[r2SCAN+rVV10] rhombohedral Lu2Y3P4 in R-3m, No. 166: magnetic moment = 0.00 μB/atom
[r2SCAN meta-GGA] CdC2O5 in C2: magnetic moment = 0.00 μB/atom
[r2SCAN meta-GGA] tetragonal Y2Pt2AgPb2 in P-4m2, No. 115: magnetic moment = 0.00 μB/atom
[HSE06 hybrid DFT] tetragonal PbYbF4 in I41/amd, No. 141: magnetic moment = 0.00 μB/atom
[r2SCAN meta-GGA] trigonal copper indium selenophosphate (CuInP2Se6) in P-31c, No. 163: magnetic moment = 0.00 μB/atom
[r2SCAN meta-GGA] KCoH3 in Pm-3m: magnetic moment = 0.20 μB/atom
[r2SCAN meta-GGA] trigonal Sn3As2 in P-3m1, No. 164: magnetic moment = 0.00 μB/atom
[DFT (PBE)] Ni3B in Pnma: magnetic moment = 0.00 μB/atom
[DFT (PBE)] NiP2 in P21/c: magnetic moment = 0.00 μB/atom
[r2SCAN meta-GGA] Li2AuSb in F-43m: magnetic moment = 0.00 μB/atom
[r2SCAN meta-GGA] hexagonal YbCdGe in P-62m, No. 189: magnetic moment = 0.00 μB/atom
[r2SCAN+rVV10] monoclinic CsTi2Cl7 in P21/m, No. 11: magnetic moment = 0.00 μB/atom
[r2SCAN+rVV10] Sr4SiI4 in C2/m: magnetic moment = 0.00 μB/atom
[HSEsol] orthorhombic RaSrI4 in Pmn21, No. 31: magnetic moment = 0.00 μB/atom
[HSE06 hybrid DFT] trigonal Lu2CCl2 in P-3m1, No. 164: magnetic moment = 0.00 μB/atom
[r2SCAN+D4] orthorhombic aluminium oxyhydroxide (AlO(OH)) in Pmn21, No. 31: magnetic moment = 0.00 μB/atom